At the r2SCAN+rVV10 level, Al1 Ga2 In1 Se3 Te1 (Cm) (remark: doubtful: it includes the strain energy of another functional's geometry) shows an energy of mixing from InGa3TeSe3 and InAl3TeSe3 in the Cm structure of -4.439 meV/atom.